| Crystal | Symmetry | Functional | Remark | ΔHf [eV per atom] |
|---|---|---|---|---|
| monoclinic ZrHf2GeO8 | P2/m, #10 | PBEsol | - | -3.1 |
| FePd3Cu3Al | P-4m2 | PBEsol | - | -0.2 |
| rhombohedral ScAsSe2Te | R3m, #160 | PBEsol | doubtful: it includes the strain energy of another functional's geometry | -0.7 |
| tetragonal zirconium molybdenum nitride (Zr2MoN3) | I4/mmm, #139 | PBEsol | - | -1.4 |
| RbLi2MnO3 | Pmmn | PBE+U | - | -1.8 |
| orthorhombic titanium palladium silicide (TiPdSi2) | Pmc21, #26 | PBEsol | - | -0.6 |
| Sn3N4 | I-43d | SCAN | doubtful: it includes the strain energy of another functional's geometry | 0.3 |
| GaSc3O6 | R3 | r2SCAN | - | -3.4 |
| tetragonal RbGeBr2I | P4/mmm, #123 | MS2 | doubtful: it includes the strain energy of another functional's geometry | -1.1 |
| InGaAlSb3 | P3m1 | PBE | - | -0.1 |
| YScInN3 | I4mm | LDA | - | -1.5 |
| trigonal ordered TlGaSe1.5Te0.5 | P3m1, #156 | LDA | doubtful: it includes the strain energy of another functional's geometry | -0.3 |
| trigonal Bi6TeSe5 | P3m1, #156 | optB88-vdW | - | -0.3 |
| SrTiNi2Sb2 | R3m | BLYP | - | -0.5 |
| orthorhombic Zr2Sr2O3Te3 | Pmmm, #47 | WC | doubtful: it includes the strain energy of another functional's geometry | -1.8 |
| cubic TiNiAl2 intermetallic | Fm-3m, #225 | PET-OMat-S (machine-learned potential) | - | -0.3 |